First-principles data

LaVO4 (P4/nbm)
functional: r2SCAN
root-mean-square displacement of La along one axis at 0 K: 0.033 Å
root-mean-square displacement of V along one axis at 0 K: 0.039 Å
root-mean-square displacement of O along one axis at 0 K: 0.059 Å